{"formula": "TaPt₂Ag intermetallic", "sg": "P4/mmm", "case": "on the lattice of HfPt2Ag", "xc": "r2SCAN", "resistivity times mean free path, ρλ (in the basal plane) [10⁻¹⁶ Ω m²]": 11.60, "resistivity times mean free path, ρλ (along c) [10⁻¹⁶ Ω m²]": 12.15}
{"formula": "MoRu2Co", "sg": "P4/mmm", "xc": "r2SCAN", "resistivity times mean free path, ρλ (in the basal plane) [10⁻¹⁶ Ω m²]": 6.609, "resistivity times mean free path, ρλ (along c) [10⁻¹⁶ Ω m²]": 8.111}
{"formula": "ScRhAg2", "sg": "I4/mmm", "xc": "r2SCAN", "resistivity times mean free path, ρλ (in the basal plane) [10⁻¹⁶ Ω m²]": 20.38, "resistivity times mean free path, ρλ (along c) [10⁻¹⁶ Ω m²]": 10.82}
{"formula": "NbPt intermetallic", "sg": "P4/mmm", "xc": "r2SCAN", "resistivity times mean free path, ρλ (in the basal plane) [10⁻¹⁶ Ω m²]": 8.122, "resistivity times mean free path, ρλ (along c) [10⁻¹⁶ Ω m²]": 9.221}